{"compound": "alabandite (manganese sulfide)", "system": "at 12 GPa", "method": "LDA", "remark": "not the ground state", "calculated band gap [eV]": 0.00}
{"compound": "Ga4 La1 Ti1", "space_group": "P6/mmm, hexagonal", "method": "GGA-PBEsol", "remark": "doubtful", "density of states within about 0.2 eV of the Fermi level [states/eV per atom]": 0.589}
{"compound": "ordered HgS₀.₅Te₀.₅", "space_group": "R3m, rhombohedral", "method": "PBEsol+D3", "density of states within about 0.2 eV of the Fermi level [states/eV per atom]": 0.077}
{"compound": "ordered Sc₀.₄In₀.₂Ga₀.₄N", "space_group": "R3̄m, rhombohedral", "method": "GGA-PBE", "volume [Å³/atom]": 11.1}
{"compound": "ordered W₀.₅Mo₀.₅SeTe", "space_group": "Imm2, orthorhombic", "system": "+3% uniaxial strain along [001], other dimensions held", "method": "PBE+D3(BJ)", "mean distance to the nearest neighbour [Å]": 2.603, "shortest distance from W to its first shell of neighbours [Å]": 2.548, "longest distance from W to its first shell of neighbours [Å]": 2.741}
{"compound": "As2 Ga3 Sb1", "space_group": "P3m1, trigonal", "method": "GGA-PBEsol", "elastic constant C44 [GPa]": 32.93, "Poisson's ratio (Hill average)": 0.257, "Vickers hardness (empirical estimate) [GPa]": 5.358, "longitudinal speed of sound in a polycrystal [km/s]": 4.486, "transverse speed of sound in a polycrystal [km/s]": 2.565, "elastic Debye temperature [K]": 291.5}
{"compound": "Hf2 N2 O1", "space_group": "I4/mmm, tetragonal", "method": "SevenNet-0 (machine-learned potential)", "energy of formation [eV/atom]": -2.22}
{"compound": "In1 S1 Se1 Tl1", "space_group": "P4/mmm, tetragonal", "method": "PET-OMAD-S (machine-learned potential)", "bulk modulus [GPa]": 57}